Calculated properties

* amorphous Ga-Zn oxide (Ga:Zn = 5:1), O atom (bonded to 2 Ga; 1.32 Å from the defect) at an O vacancy with two H 2.7 and 4.2 Å away (charge +2; as one H on metal and a hydroxyl; the missing O was bonded to 3 Ga; the metals nearest to the vacant site are Ga at 2.0 Å, Ga at 2.1 Å, Ga at 2.4 Å, Ga at 2.8 Å and Ga at 3.4 Å): HSE06 on r²SCAN geometries (remark: such values missed their lab check; a learned potential made the glass) quadrupole coupling C_Q of ¹⁷O 5.08 MHz
* a-In-Zn-O (cation ratio In:Zn = 1:2), O atom (bonded to 4 Zn; 3.29 Å from the defect) at an O vacancy holding one H (charge -1; as H on metal; the missing O was bonded to 2 In and 2 Zn; nearest metals Zn at 1.9 Å, In at 2.1 Å, In at 2.3 Å, Zn at 2.7 Å and Zn at 3.2 Å): LAK on r²SCAN geometries (remark: such values missed their lab check; a learned potential made the glass; it may ionize in a larger cell; metals trap two of the electrons, and in HSE06 such forms are almost never as stable as charge +1) quadrupole coupling C_Q of ¹⁷O 1.77 MHz
* amorphous In-Ga-Zn-O (In:Ga:Zn = 2:1:3), O atom (bonded to 2 In, 1 Ga and 1 Zn; 3.04 Å from the defect) at an O vacancy (charge 0; the missing O was bonded to 2 In, 1 Ga and 1 Zn; nearest metals In at 1.7 Å, Zn at 1.9 Å, Ga at 2.1 Å, In at 2.7 Å and Zn at 3.7 Å): LAK on r²SCAN geometries (remark: such values missed their lab check; a learned potential made the glass) quadrupole coupling C_Q of ¹⁷O -3.40 MHz
* amorphous Ga-Zn oxide (Ga:Zn = 2:1), O atom (bonded to 3 Ga and 1 Zn; 3.18 Å from the defect) at interstitial H (charge -1; as a hydroxyl; nearest metals Ga at 2.4 Å, Ga at 2.5 Å, Ga at 2.6 Å, Ga at 2.8 Å and Zn at 3.0 Å): HSE06 on r²SCAN geometries (remark: such values missed their lab check; a learned potential made the glass; metals trap two of the electrons; includes a lasting rearrangement of the glass) quadrupole coupling C_Q of ¹⁷O 2.70 MHz
* a-In-Ga-O (cation ratio In:Ga = 2:1), O atom (bonded to 4 In; 2.92 Å from the defect) at an O vacancy holding two H (charge +2; as one H on metal and a hydroxyl; the missing O was bonded to 2 In and 2 Ga; nearest metals Ga at 1.8 Å, Ga at 1.9 Å, In at 2.7 Å, In at 3.2 Å and Ga at 3.5 Å): DFT-r2SCAN (remark: such values missed their lab check; a learned potential made the glass; includes a lasting rearrangement of the glass) quadrupole coupling C_Q of ¹⁷O 4.40 MHz, field-gradient asymmetry η 0.23
* a-In-Zn-O (cation ratio In:Zn = 1:1), O atom (bonded to 2 In and 2 Zn; 3.41 Å from the defect) at interstitial H (charge -1; as a hydroxyl; nearest metals In at 2.5 Å, In at 2.5 Å, In at 2.7 Å, Zn at 2.8 Å and In at 2.9 Å): DFT-r2SCAN (remark: such values missed their lab check; a learned potential made the glass; it may ionize in a larger cell; metals trap two of the electrons, and in HSE06 such forms are almost never as stable as charge +1) quadrupole coupling C_Q of ¹⁷O 4.48 MHz, field-gradient asymmetry η 0.61
* a-In-Zn-O (cation ratio In:Zn = 5:1), O atom (bonded to 3 In at 2.03 to 2.16 Å), defect-free, melt-quenched sample 7: LAK on r²SCAN geometries (remark: such values missed their lab check; a learned potential made the glass) quadrupole coupling C_Q of ¹⁷O 4.71 MHz
* amorphous In-Ga-Zn oxide (In:Ga:Zn = 3:2:1), O atom (bonded to 2 In, 1 Ga and 1 Zn; 3.18 Å from the defect) at an O vacancy with one H 6.8 Å away (charge +1; as H on metal; the missing O was bonded to 2 In, 1 Ga and 1 Zn; the metals nearest to the vacant site are Zn at 1.9 Å, In at 1.9 Å, Ga at 2.3 Å, In at 2.5 Å and In at 3.4 Å): HSE06 on r²SCAN geometries (remark: such values missed their lab check; a learned potential made the glass; includes a lasting rearrangement of the glass) quadrupole coupling C_Q of ¹⁷O 2.93 MHz
* amorphous In-Ga-Zn-O (In:Ga:Zn = 3:1:1), O atom (bonded to 1 In, 1 Ga and 1 Zn; to 2 In, 1 Ga and 1 Zn without the defect; 3.37 Å from the defect) at an O vacancy holding two H (charge 0; as two H on metals; the missing O was bonded to 4 In; nearest metals In at 2.1 Å, In at 2.2 Å, In at 2.4 Å, In at 2.6 Å and In at 3.8 Å): DFT-r2SCAN (remark: such values missed their lab check; a learned potential made the glass; the structure isn't a minimum in HSE06) quadrupole coupling C_Q of ¹⁷O 4.49 MHz, field-gradient asymmetry η 0.73
* a-In-Ga-O (cation ratio In:Ga = 1:1), O atom (bonded to 3 In and 1 Ga; 3.24 Å from the defect) at an O vacancy (charge 0; the missing O was bonded to 2 In and 2 Ga; nearest metals Ga at 1.3 Å, In at 1.9 Å, In at 2.2 Å, Ga at 2.6 Å and Ga at 3.6 Å): DFT-r2SCAN (remark: such values missed their lab check; a learned potential made the glass) quadrupole coupling C_Q of ¹⁷O 1.72 MHz, field-gradient asymmetry η 0.74
* amorphous Ga-Zn oxide (Ga:Zn = 1:1), O atom (bonded to 2 Ga and 1 Zn at 1.81 to 1.97 Å), defect-free, quenched sample 8: LAK on r²SCAN geometries (remark: such values missed their lab check; a learned potential made the glass) quadrupole coupling C_Q of ¹⁷O 4.50 MHz
* amorphous In-Ga-Zn-O (In:Ga:Zn = 2:3:1), O atom (bonded to 3 In; 3.71 Å from the defect) at an O vacancy holding one H (charge +1; as H on metal; the missing O was bonded to 2 In and 1 Ga; nearest metals Ga at 1.9 Å, In at 1.9 Å, In at 2.5 Å, Ga at 2.9 Å and Zn at 3.0 Å): DFT-r2SCAN (remark: such values missed their lab check; a learned potential made the glass) quadrupole coupling C_Q of ¹⁷O 6.12 MHz, field-gradient asymmetry η 0.25
* amorphous In-Ga-Zn oxide (In:Ga:Zn = 2:1:2), O atom (bonded to 1 Ga and 2 Zn; to 1 In, 1 Ga and 2 Zn without the defect; 3.09 Å from the defect) at an O vacancy holding two H (charge +2; as one H on metal and a hydroxyl; the missing O was bonded to 3 In and 1 Zn; nearest metals Zn at 1.9 Å, In at 2.1 Å, In at 2.2 Å, Ga at 3.7 Å and In at 3.8 Å): LAK on r²SCAN geometries (remark: such values missed their lab check; a learned potential made the glass; the sign means little, as η is near 1) quadrupole coupling C_Q of ¹⁷O -2.16 MHz
* amorphous In-Ga-Zn oxide (In:Ga:Zn = 1:3:2), O atom (bonded to 1 Ga and 2 Zn; 3.01 Å from the defect) at interstitial H (charge +1; as a hydroxyl; nearest metals Zn at 2.4 Å, In at 2.5 Å, Zn at 2.6 Å, Ga at 2.8 Å and Zn at 3.5 Å): DFT-r2SCAN (remark: such values missed their lab check; a learned potential made the glass) quadrupole coupling C_Q of ¹⁷O 4.71 MHz, field-gradient asymmetry η 0.42
* amorphous In-Zn oxide (In:Zn = 2:1), O atom (bonded to 3 In; 3.44 Å from the defect) at an O vacancy (charge 0; the missing O was bonded to 3 In; nearest metals In at 1.7 Å, In at 2.1 Å, In at 3.4 Å, In at 3.6 Å and In at 3.8 Å): DFT-r2SCAN (remark: such values missed their lab check; a learned potential made the glass; it may ionize in a larger cell) quadrupole coupling C_Q of ¹⁷O 4.41 MHz, field-gradient asymmetry η 0.63
* amorphous In-Ga-Zn-O (In:Ga:Zn = 1:4:1), O atom (bonded to 2 Ga and 2 Zn; 3.05 Å from the defect) at an O vacancy (charge 0; the missing O was bonded to 1 In, 1 Ga and 2 Zn; nearest metals Zn at 1.7 Å, In at 1.7 Å, Zn at 1.8 Å, Ga at 2.4 Å and Ga at 3.6 Å): HSE06 on r²SCAN geometries (remark: such values missed their lab check; a learned potential made the glass) quadrupole coupling C_Q of ¹⁷O 5.29 MHz